Computed values

When La2GeH2 [I4/mmm, tetragonal] is calculated with DFT-r2SCAN, the density is 6.09 g/cm³, the energy above competing phases is 31 meV/atom, the cohesive energy is 4.09 eV/atom and the states at Fermi level is 0.30 per eV per atom. When PtSc7W12O48 [P1, triclinic] is calculated with DFT-r2SCAN, the density is 4.66 g/cm³, the energy above competing phases is 28 meV/atom and the cohesive energy is 6.55 eV/atom. When HfCu6Si2 [P4/mmm] is calculated with DFT-r2SCAN, the density is 8.80 g/cm³, the energy above competing phases is 48 meV/atom, the cohesive energy is 4.55 eV/atom and the states at Fermi level is 0.33 per eV per atom. When LaCu2O4 [C2/c, monoclinic] is calculated with DFT-r2SCAN, the density is 6.51 g/cm³ and the energy above competing phases is -13 meV/atom. We ran DFT-r2SCAN on ScPtGe [Pnma, orthorhombic] and found that its density is 9.97 g/cm³, its energy above competing phases is -91 meV/atom, its cohesive energy is 5.67 eV/atom and its states at Fermi level is 0.37 per eV per atom. We ran DFT-r2SCAN on TcCo2Ga8 [Cmmm] and found that its density is 7.14 g/cm³, its energy above competing phases is 66 meV/atom, its cohesive energy is 3.65 eV/atom and its states at Fermi level is 0.57 per eV per atom. We ran DFT-r2SCAN on KSmF4 [Pnma, orthorhombic] and found that its density is 5.05 g/cm³ and its energy above competing phases is -28 meV/atom. When clinopyroxene ZnSiO3 [C2/c] is calculated with DFT-r2SCAN, the density is 4.24 g/cm³, the energy above competing phases is 28 meV/atom and the cohesive energy is 5.40 eV/atom. As measured, ZnSiO3 (amorphous) has a density of 3.86 g/cm³ (glass). When Zr3NiB3 [Cmcm] is calculated with DFT-r2SCAN, the density is 6.73 g/cm³, the energy above competing phases is 188 meV/atom, the cohesive energy is 6.38 eV/atom and the states at Fermi level is 0.63 per eV per atom. When SrMg2Ag [Cmcm, orthorhombic] is calculated with DFT-r2SCAN, the density is 3.74 g/cm³, the energy above competing phases is -4 meV/atom, the cohesive energy is 2.22 eV/atom and the states at Fermi level is 0.52 per eV per atom. When RbCu2TaSe4 [Ama2] is calculated with r2SCAN+rVV10, the density is 5.65 g/cm³, the energy above competing phases is -11 meV/atom and the cohesive energy is 4.37 eV/atom. We ran r2SCAN+rVV10 on Ca4N2S [Pnma, orthorhombic] and found that its density is 2.85 g/cm³, its energy above competing phases is -44 meV/atom and its cohesive energy is 4.55 eV/atom.